When rocksalt ThN(001) surface (7.7 Å thick film) is calculated with HISS, the work function is 2.15 eV. When ThN (Fm-3m) is measured, the work function is 3.1 eV.
When the (100) surface of YTaGe [P4/nmm] (10.0 Å film) is calculated with DFT-PBEsol, the work function is 3.74 eV.